Computed values

crystal & symmetry & system & method & remark & specific surface energy [J/m²] \\
\hline
CuPt-ordered Ga$_2$AsSb(11$\bar{2}$0) slab & - & 8.5-Å-thick slab & PBE+D3(BJ) & doubtful: it includes the strain energy of another functional's geometry & 0.7 \\
FeCo$_2$Ni(110) slab & P4/mmm & 6.9-Å-thick slab & MEAM (force field) & - & 2.2 \\